* Fe3Ni17Ge4 (P-62m): r2SCAN meta-GGA density 9.08 g/cm^3, energy above the convex hull of competing phases 80 meV per atom, E_coh per atom 4.65 eV atom⁻¹, electronic DOS g(E_F) 0.82 per eV per atom
* Cu3O4 (P2_1/c): r2SCAN+U+rVV10 max. atomic moment 0.57 μ_B, magnetisation μ_0M 0.00 T, lowest energy among non-FM spin configurations, referenced to FM -1 meV per magnetic atom
* CrMoF6 (R-3), (10-14) surface: r2SCAN+U specific surface energy 1.28 J/m²
* CuFeGaRhO5 (P3m1): HSE06+D3 calculated E_gap 1.59 eV